{"compound": "an isolated pair of neutral Sc and W atoms", "system": "lowest electronic state found, spin-unrestricted", "method": "scalar-relativistic r2SCAN", "net number of unpaired spins (0.7 Å apart)": 1, "net number of unpaired spins (0.8 Å apart)": 1, "net number of unpaired spins (0.9 Å apart)": 1, "net number of unpaired spins (1 Å apart)": 1, "net number of unpaired spins (1.1 Å apart)": 1, "net number of unpaired spins (1.2 Å apart)": 1}
{"compound": "IrAl", "space_group": "Pm-3m", "system": "free-standing 0.59 nm diameter [100] nanowire, 6 atoms per repeat, as Al3Ir3", "method": "DFT (r2SCAN)", "share of the bulk's bonds lost in the ideal cut (bonds of up to 3.11 Å) [%]": 43, "share of undercoordinated atoms in the ideal cut [%]": 100}
{"compound": "the gas-phase dissociation SbOF2 → SbOF + F", "method": "ωB97M-V//ωB97X-D3(BJ)", "remark": "not checked against measurements", "bond dissociation energy at 0 K [eV]": 3.07}
{"compound": "O vacancy near the interface of nitrided SiO2 on Si(001)", "system": "0.2 Å into the amorphous SiO2 from interface 1, total charge 0, reaction: Si-Si + H2 → Si-H + H-Si", "method": "DFT (r2SCAN)", "remark": "one path at one site in one model; an end point may not be fully relaxed; not checked against measurements", "energy of the initial state relative to the neutral site alone and H2 in the gas [eV]": 0.62, "energy of the transition state relative to the neutral site alone and H2 in the gas [eV]": 2.07, "energy of the final state relative to the neutral site alone and H2 in the gas [eV]": 0.28}